{"formula": "orthorhombic ZrMgN₂ (001)", "sg": "Pnma, #62", "case": "11.1 Å film", "xc": "r2SCAN meta-GGA", "specific surface energy [J/m²]": 1.6}
{"formula": "HfTiCu", "sg": "P4/nmm", "xc": "GGA-PBEsol", "N(E) within ~0.2 eV of EF [states/eV per atom]": 0.594}
{"formula": "orthorhombic VMoW₂O₈ (010)", "sg": "Cmmm, #65", "case": "6.8 Å film", "xc": "GGA-PBEsol", "specific surface energy [J/m²]": 1.1}
{"formula": "MgBeZn2O4", "sg": "I-42m", "case": "(100) surface, 6.6 Å film", "xc": "r2SCAN meta-GGA", "calculated Eg (direct) [eV]": 1.046}
{"formula": "Ti10Ge7", "sg": "P-31m", "xc": "GGA-PBEsol", "N(E) within ~0.4 eV of EF [states/eV per atom]": 0.735}
{"formula": "tetragonal Mo₃V₅", "sg": "P4/mmm, #123", "xc": "GGA-PBEsol", "N(E) within ~0.2 eV of EF [states/eV per atom]": 0.998}
{"formula": "monoclinic Ru₅MoW₂Ta₂", "sg": "P2/m, #10", "case": "Ni at the Ru position (Ni_Ru) (next to 2 Mo, 5 Ru, 2 Ta and 4 W), 1 in 15", "xc": "HSE06 hybrid DFT", "N(E) within ~0.4 eV of EF [states/eV per atom]": 0.351}
{"formula": "Zr2Ga", "sg": "P63/mmc", "case": "(11-20) surface, 9.6 Å film", "xc": "r2SCAN+rVV10", "specific surface energy [J/m²]": 1.9}
{"formula": "Ag4SnSe5", "case": "(001) film, about 8 Å thick, with Zr for the outermost Sn", "xc": "DFT-LDA", "workfunction [eV]": 5.4}
{"formula": "FePd5Cu6", "sg": "Immm", "xc": "GAM", "N(E) within ~0.4 eV of EF [states/eV per atom]": 0.620, "spin polarisation near the Fermi level [%]": -44.26, "largest on-site spin moment [μB]": 3.289}
{"formula": "NiPt3S4", "sg": "Fmmm", "xc": "r2SCAN meta-GGA", "ΔHf [eV atom⁻¹]": -0.5}
{"formula": "RhLa₃Se₂", "case": "(001) film, about 9 Å thick (on the ordered crystal's own axes)", "xc": "DFT-LDA", "N(E) within ~0.2 eV of EF [states/eV per atom]": 0.796}
{"formula": "NbNiAs", "sg": "Pnma", "case": "(001) surface, 7.2 Å film", "xc": "BLYP", "N(E) within ~0.2 eV of EF [states/eV per atom]": 0.604}
{"formula": "tetragonal NaBTiO₄ (100)", "sg": "I-4, #82", "case": "4.9 Å film", "xc": "HISS", "valence band maximum below the vacuum level [eV]": 7.4}
{"formula": "rhombohedral Zn₃CdSeTe₃", "sg": "R3m, #160", "case": "I at the Te position (I_Te) (site 3 of 3), 1 in 12", "xc": "HSE06 hybrid DFT", "calculated largest spacing between adjacent energy levels near the Fermi level [eV]": 1.753, "calculated highest occupied to lowest unoccupied eigenvalue gap [eV]": 0.000}
{"formula": "tetragonal Zn₃Ni₂Rh", "sg": "P4/mmm, #123", "xc": "GGA-PBEsol", "C33 [GPa]": 246.2, "C44 [GPa]": 117.3, "Poisson's ratio νH in the Hill approximation": 0.338}
{"formula": "rhombohedral AuRbCsCl (11-20)", "sg": "R3m, #160", "case": "14.4 Å film", "xc": "sX-LDA", "calculated Eg (direct) [eV]": 2.440}
{"formula": "monoclinic CaH₂PbO₂Br₂ (010)", "sg": "Cm, #8", "case": "9.7 Å film", "xc": "r2SCAN+rVV10", "valence band maximum below the vacuum level [eV]": 6.0}
{"formula": "monoclinic Cu₂Ag₇", "sg": "C2/m, #12", "xc": "DFT-LDA", "remark": "doubtful", "N(E) within ~0.4 eV of EF [states/eV per atom]": 0.262}
{"formula": "Cu2CdGeTe4", "sg": "I-42m", "case": "Ni substituting for Cd, 1 in 4", "xc": "r2SCAN meta-GGA", "remark": "doubtful: the moment doesn't fit the electron count, so bands are partly filled on this k-mesh", "total magnetic moment per cell [μB]": 1.185, "largest on-site spin moment [μB]": 0.822}
{"formula": "tetragonal RuBaPF", "sg": "P4/nmm, #129", "xc": "GGA-PBEsol", "ΔHf [eV atom⁻¹]": -2.0}
{"formula": "tetragonal RhSc₄Mg₃ (110)", "sg": "P4/mmm, #123", "case": "11.5 Å film", "xc": "GGA-PBEsol", "calculated band gap [eV]": 0.0}
{"formula": "Mg2Cd2S3Te", "sg": "R3m", "case": "(11-20) surface, 8.4 Å film", "xc": "HSE06 hybrid DFT", "specific surface energy [J/m²]": 0.4}
{"formula": "tetragonal CaBaTe₄", "sg": "P4/nbm, #125", "case": "Na at the Ca position (Na_Ca), 1 in 8", "xc": "r2SCAN+rVV10", "ΔE_sub [eV]": 1.9}
{"formula": "orthorhombic Ca₂GeO₄ (calcium orthogermanate)", "sg": "Fddd, #70", "case": "Sn at the Ge position (Sn_Ge), 1 in 4", "xc": "r2SCAN meta-GGA", "lattice parameter a [Å]": 6.375, "b-axis length [Å]": 10.25, "length of lattice vector c [Å]": 12.24, "average bond length at the dopant site (4 nearest neighbors) [Å]": 1.948, "atomic volume change ΔΩ/Ω0 [%]": 2.502}
{"formula": "SrCaGe", "sg": "F-43m", "xc": "GGA-PBEsol", "directionally averaged hole effective mass (harmonic mean) [m_e]": 0.495, "polycrystalline shear modulus in the Voigt-Reuss-Hill approximation [GPa]": 19.47, "Hill-averaged Young's modulus [GPa]": 48.87, "C11 [GPa]": 73.67, "C12 [GPa]": 13.08}
{"formula": "Y2Ni4CuP3", "sg": "P-4m2", "case": "neutral P vacancy (4-fold site), 40-atom cell", "xc": "HSE12s", "N(E) within ~0.4 eV of EF [states/eV per atom]": 0.359}
{"formula": "tetragonal PtTi", "sg": "P4/mmm, #123", "case": "neutral Ti antisite on the Pt site (Ti_Pt), 32-atom cell", "xc": "r2SCAN meta-GGA", "average nearest-neighbor outward relaxation at the defect site [Å]": 0.037, "maximum change in position of a host atom [Å]": 0.141}
{"formula": "monoclinic Ca₄O₃F₂", "sg": "C2/m, #12", "xc": "GGA-PBEsol", "calculated band gap [eV]": 4.2}
{"formula": "hexagonal CoO (cobalt monoxide)", "sg": "P6₃mc, #186", "case": "(10-10) surface, 11.7 Å film", "xc": "GGA-PBEsol", "remark": "not the ground state; doubtful", "specific surface energy [J/m²]": 0.2}
{"formula": "hexagonal AlCuY", "sg": "P-62m, #189", "case": "neutral Cu vacancy (V_Cu) (next to 3 Al and 6 Y), 27-atom cell", "xc": "HSE03", "N(E) within ~0.4 eV of EF [states/eV per atom]": 0.510}
{"formula": "monoclinic Y₂Ge₃", "sg": "C2/m, #12", "xc": "r2SCAN meta-GGA", "N(E) within ~0.4 eV of EF [states/eV per atom]": 0.343}